compound, space group, case, functional, result
NbTi2Si3, "P-6m2, #187", cell parameters taken from Ti2NbAl3, HSE06, computed Eg 0.00 eV
MnCrNb2, "Fm-3m, #225", "uniaxially strained by +2% along [001], zero transverse strain", PBEsol, average DOS within approximately ±0.2 eV of the Fermi level 0.804 states/eV per atom; average band velocity magnitude at EF 3.946 10⁵ m/s; ΔE vs. the undeformed cell 7.145 meV atom⁻¹; longitudinal stress in uniaxial tension (+) or compression (−) 7.874 GPa